Crystal  Case  Theory  Remark  Log10 of the reaction probability per collision from the gas (300 °C)
RhCl(PF₃)₂* dissociation into RhCl(PF₃)* and PF₃* on Al-precovered Rh(111) (11.4 Al/nm²)  in-plane cell area 1.57 nm²  harmonic transition-state theory on r2SCAN+rVV10//rev-vdW-DF2  the same calculation in rev-vdW-DF2 missed its lab check on clean surfaces' barriers; the surface itself rearranges; counts from the reactant's rearranged layer; the top may be too high, as its layer is in a higher form than the reactant's; the search may have missed a lower arrangement of the layer; the slab's lower magnetic state isn't used; may be too fast, as any rise to the separated fragments isn't counted  0.0